Q: What does AM05 give for Cd4O2SeS [I-4] (remark: doubtful: it includes the strain energy of another functional's geometry)?
A: The energy of mixing ΔE_mix (reference states: Cd2OS and Cd2OSe, both in space group I-42d) is 2.664 meV per atom.